First-principles data

RPBE//r2SCAN+rVV10 predicts that the ligand transfer O* + SOBr2 → O-SOBr* + Br*, which hands Br to a top Mo atom (originally bonded to 6 O) on clean α-MoO₃(010) surface (1.29 nm² slab cell) (remark: not checked against measurements; a higher saddle may lie on the way; a lower path may exist; the slab may be too thin) has a forward activation barrier starting from the adsorbed reactant of 2.16 eV, an apparent activation barrier relative to the separated reactants of 2.51 eV, a backward reaction barrier of 0.38 eV and an effective barrier, defined as the largest rise from any state to a later state of 2.51 eV.

DFT-r2SCAN gives an In atom (neighbours O at 2.11, 2.21, 2.22 and 2.23 Å; H at 1.80 Å; nearest metal In at 3.29 Å; 1.8 Å from the defect) at interstitial H (charge -1; as H on metal; nearest metals In at 1.8 Å, In at 3.1 Å, In at 3.4 Å, In at 3.5 Å and In at 3.5 Å) in amorphous oxide with a metal composition of In:Ga:Zn = 4:1:1 (remark: such values missed their lab check, which had only other elements; a learned potential made the glass; usually not the lowest form at this charge) a ¹¹⁵In quadrupole coupling C_Q (eQV_zz/h) of -168 MHz and an EFG asymmetry parameter η of 0.13.

r2SCAN with half a core hole gives an O atom (neighbours Ga at 1.85 Å (which has 4 O), Ga at 1.86 Å (4 O), Zn at 1.99 Å (4 O)) in non-crystalline Ga-Zn oxide of metal composition Ga:Zn = 2:1 (no defects, quench #8, broadening = 1 eV, energy calibrated to expt. ZnO peak) (remark: not checked against measurements; a learned potential made the glass) an O K-edge absorption cross section at the 1st of 2 peaks of 1.34 Mb and an O K-edge absorption cross section at the 2nd of 2 peaks of 0.75 Mb.

DFT-HSE06 gives the Nb(In) defect in ZB InP (lowest-energy configuration for each charge state) a relaxation volume in charge state 0 of -3.6 Å^3, a slope of the defect formation energy versus biaxial strain in the (001) plane (tensile positive) for charge state 0 of 14 meV/% and a dE_f/dε (uniaxial stress ∥ [110], tensile ε > 0, q = 0) of 7 meV/%.

harmonic transition-state theory on optB88-vdW//rev-vdW-DF2 gives the dissociation of adsorbed CH₃OH into adsorbed CH₂OH and H on Ir(111) with 1.9 preadsorbed Cp ligands per nm² (slab cell with a surface area of 1.61 nm²) (remark: the same calculation in rev-vdW-DF2 missed its lab check on clean surfaces' barriers; the layer has a lower arrangement that the search missed) a log10 of the forward rate coefficient in s⁻¹ at 200 °C of 3.7, a log10 of the forward rate coefficient in s⁻¹ at 300 °C of 5.1, a log10 of the forward rate coefficient in s⁻¹ at 400 °C of 6.1 and a log10 of the reverse rate constant in s⁻¹ at 300 °C, per site at unit coverages of 4.9.

DFT-HSE06 gives Be on Al's site next to Y on Al's site in wurtzite AlN (space group P63mc) (charge 0, spin 1/2, about C1 symmetry, nucleus: N with 4 Al at 1.85 to 1.90 Å, 2.83 Å from the atom with the most spin) a ¹⁴N Fermi contact hyperfine constant of 0.93 MHz, a dipolar hyperfine coupling T of ¹⁴N (A∥ = A_iso + 2T) of 1.56 MHz, a CQ(¹⁴N) of -0.25 MHz, an EFG asymmetry parameter η of 0.53, a Voronoi spin population of the atom of 0.025 electrons and a s-projected spin magnetization within the atom's PAW sphere of 0.001 electrons.

DFT-HSE06 predicts that N interstitial in a TiN(001)/amorphous ZrO₂/TiN(001) stack containing 5.2 additional O per nm² (0.9 Å from the outermost atomic plane of the electrode at interface 1, 8.6×10¹³ cm⁻²) (remark: one site in one model; only its sign was checked against measurements) has an electron barrier shift (positive for an increase in effective work function) of -0.07 eV.

r2SCAN molecular dynamics predicts that the recoil ejection of F from the surface of reconstructed amorphous Al₂O₃ with OH, plus 0.9 HF per nm² (momentum imparted along the outward normal to F lying 0.72 Å below the uppermost atom and held to the surface by 1 F-Al bond, 1.11 nm² surface cell at 0 K) (remark: not checked against measurements; the fragment may still share charge with the slab where its flight was stopped; a learned potential made the glass) has a threshold recoil energy of 8.54 eV and a minimum recoil energy for ejection over the removal energy at frozen geometry of 1.19.

transition-state theory on HSE06-D3(BJ)//r2SCAN+rVV10 with a ωB97M-V cluster correction predicts that the etch step (*Si)2(*SiH)Si• + CH3Cl(g) → (*Si)2(*SiH)SiCl + CH3(g) (the dangling bond taking Cl from CH3Cl) on Si(100)-(2×1), with one H on each dimer atom (1.18 nm² cell) (remark: r2SCAN+rVV10 missed its lab check on barriers; semilocal DFT tends to lower or remove radicals' barriers) has a base-10 logarithm of the reaction rate in s⁻¹ per unoccupied site, starting from the gaseous reactant at 1 Torr and 25 °C of -2.5, a base-10 logarithm of the reaction rate in s⁻¹ per unoccupied site, starting from the gaseous reactant at 1 Torr and 250 °C of 0.2, a base-10 logarithm of the reaction rate in s⁻¹ per unoccupied site, starting from the gaseous reactant at 1 Torr and 600 °C of 1.9, a log10(k/s⁻¹) for barrier crossing from the adsorbed state at 25 °C of 3.0, a log10(k/s⁻¹) for barrier crossing from the adsorbed state at 250 °C of 7.1 and a log10(k/s⁻¹) for barrier crossing from the adsorbed state at 600 °C of 9.4.

r2SCAN+rVV10 gives rock salt-type AlN:Mg,W (12.5% Mg, 4.17% W, relative to all cations) (cell and ions relaxed to zero stress, single Al₄₀Mg₆W₂N₄₈ SQS cell) (remark: this method missed its lab check) an energy relative to the wurtzite phase of 177.3 meV per formula unit.

PBE0-D3(BJ)/SMD//B3LYP-D4 with no outer waters gives the aqueous conversion of [WO(C2H4NO2)(OH)2(H2O)] (distorted octahedral, doublet, ligand bound by 1 amine N and 1 carboxyl O) to [WO(C2H4NO2)(OH)2] (square pyramidal, doublet, ligand bound by 1 amine N and 1 carboxyl O) (balanced by liquid water; ligand, in any protonation state: glycinate) (remark: not checked against measurements) a standard Gibbs energy change (ΔG°, 25 °C) of -9.1 kJ mol⁻¹.

PBEsol on rescaled r2SCAN geometries (VASP) gives As solute atom at an Se lattice site near the I2 SF on (0001) of CdSe (space group P6₃mc) (charge state -1, relative to its bulk site on the lower-energy side of the polar fault) (remark: not checked against measurements; uncertain by about 0.01 eV from the potential step across the fault) a site energy at 0.4 Å from the fault center toward the anion face (cubic stacking) of 0.011 eV and a relative energy of the site with local cubic stacking 3.1 Å from the fault midplane on the cation-face side of -0.004 eV.

DFT-r2SCAN predicts that a P vacancy near the interface of pseudomorphic In0.5Ga0.5P on GaAs(001) (6.3 Å into the In0.5Ga0.5P from interface 1, at a site bonded to 2 Ga + 2 In) (remark: one site in one model; a metastable level in HSE06; the same calculation in HSE06 missed its lab check) has a (+1/0) charge transition level above the VBM of GaAs of 0.56 eV and a (0/-1) charge transition level above the VBM of GaAs of 0.60 eV.

HSE06 + one-dimensional multiphonon theory gives a nearest-neighbor N(O)–N(O) pair in monoclinic HfO₂ (space group P2₁/c) (at O sites with 4 Hf neighbors (average 2.20 Å) and 4 Hf neighbors (average 2.20 Å), spin moment 1 μB in the -1 charge state and 0 μB in the -2 charge state, with the -2 charge state in a metastable structure) (remark: one charge is never the lowest (negative U); the pair isn't bound at some charges; the host also self-traps holes; from an extrapolated curve; other routes probably dominate; depends on where the coupling is taken; such values missed their lab check badly, and real capture can be far faster) a direct nonradiative multiphonon hole capture cross section at room temperature, initial charge state -2 of 1.2e-19 cm², a direct nonradiative multiphonon hole capture cross section at T = 150 K, initial charge state -2 of 7.6e-20 cm², a direct nonradiative multiphonon hole capture cross section at T = 450 K, initial charge state -2 of 2.5e-19 cm², a Cp (300 K, direct multiphonon capture, defect charge q = -2 before capture) of 7.7e-13 cm³/s and a thermal activation energy of σp near 300 K, hole capture by the defect in charge state -2 of 0.04 eV.

LAK on r2SCAN geometries predicts that an O atom (bonded to 1 In, 1 Ga and 1 Zn; 2.92 Å from the defect) at an O vacancy with one H 3.9 Å away (charge +1; as H on metal; the missing O was bonded to 1 In and 3 Zn; the metals nearest to the vacant site are Zn at 2.0 Å, Zn at 2.1 Å, Zn at 2.4 Å, In at 2.5 Å and In at 3.0 Å) in amorphous oxide with a metal composition of In:Ga:Zn = 3:1:1 (remark: such values missed their lab check; a learned potential made the glass) has a ¹⁷O quadrupolar coupling constant C_Q of 4.24 MHz.

r2SCAN+rVV10 on rev-vdW-DF2 geometries predicts that an ordered monolayer of the thiol C6H5F9S (R-SH → RS* + ½ H2, R = 1H,1H,2H,2H-perfluorohexyl) on clean Ta(110) single-crystal surface (remark: not checked against measurements; a small difference, which magnifies errors) has a grafting energy per additional molecule between grafting densities of 2.61 and 3.26 nm⁻² (negative = favourable) of -4.1 eV and a grafting energy per additional molecule between grafting densities of 3.26 and 3.72 nm⁻² (negative = favourable) of -2.4 eV.

LC-ωPBE-D3(BJ)/SMD//B3LYP-D4 with no outer waters predicts that [Hf(C₂H₄NO₂)(OH)₅]2- + C₂H₅NO₂ = [Hf(C₂H₄NO₂)₂(OH)₄]2- + H₂O (aqueous) (ligand, in any protonation state: glycinate) (remark: not checked against measurements, and ωB97M-V/SMD's mean absolute error on binding constants is 9.3 log units) has a log K at 25 °C of 3.3.

optB86b-vdW predicts that a parallel bilayer of GaSe sliding from AbbA BccB to AbbA CaaC stacking (at +4% biaxial strain, sites lettered from the bottom, anions in capitals) (remark: the same calculation in r2SCAN+rVV10 missed its lab check; sensitive to the choice of valence shells) has a width of a shear domain wall in the Frenkel–Kontorova model of 3.62 nm.

DFT-HSE06 gives a nearest-neighbor Ga(Si)–Ga(Si) pair in quartz (SiO₂) (space group P3₂21) (charge -1, spin 1/2, about C1 symmetry, nucleus: O with 2 Ga at 1.90 to 1.92 Å, with the most spin) a principal component of A(¹⁷O) with the smallest absolute value of 88.0 MHz, a ¹⁷O principal hyperfine coupling constant (middle by magnitude) of 89.5 MHz, an oxygen-17 hyperfine interaction tensor eigenvalue farthest from zero of -323 MHz and a core spin-polarisation contribution to A_iso(¹⁷O) of 116 MHz.

rev-vdW-DF2 gives the reaction Ru(cymene)(tmm)* → Ru(cymene)* + tmm* on Ru(0001) precovered with 7.5 O per nm² (1.59 nm² cell, cymene: p-cymene, tmm: trimethylenemethane) (remark: this method missed its lab check on clean surfaces' barriers; any barrier to entering the layer is left out; only an estimate, as no saddle converged) a TS energy vs. gas-phase reactant of -1.36 eV.

DD-r2SCAN predicts that the P(Si) defect in sinoite (Si₂N₂O) (spin-polarized, total moment 0 μB at charge state -1 and 1 μB at charge state -2) (remark: it has rearranged away from the named sites; one charge is never the lowest (negative U); one vibration describes it poorly; from an extrapolated curve; such values missed their lab check) has a mean number of phonons emitted (Huang–Rhys factor) on relaxing in charge state -2 from the charge -1 geometry of 81.

optB88-vdW//rev-vdW-DF2 gives the reaction Ni(CH2CHCH2)(Cp)* + H* → Ni(Cp)* + CH3CHCH2* on Ni/Si-terminated NiSi(010) (axes b < a < c) (remark: the same calculation in rev-vdW-DF2 missed its lab check; a lower path, on which other bonds change too, may exist; the barrier may be far too high, as the path may not begin at the reactant's lowest pose; only an estimate, as no saddle converged) an Ea relative to separately adsorbed reactants of 1.03 eV.

r2SCAN+rVV10 predicts that one H2O molecule in amorphous TiSi2O6 (at one cell's lowest site, centred 2.14 Å from the nearest atom of the undisturbed glass, closest contact O to Ti 2.24 Å) (remark: not checked against measurements; a learned potential made the glass; bonds of the glass change) has an incorporation energy relative to the isolated gas species (negative if bound) of -0.91 eV and a ZPE correction to E_sol of 0.10 eV.

HSE06 on r2SCAN geometries predicts that a Ga atom (bonded to 5 O at 1.90 to 1.98 Å) in amorphous Ga-Zn oxide (Ga:Zn = 5:1) (defect-free, quenched sample 3) (remark: such values missed their lab check; a learned potential made the glass) has a ⁷¹Ga NMR quadrupolar coupling parameter C_Q of -14.3 MHz.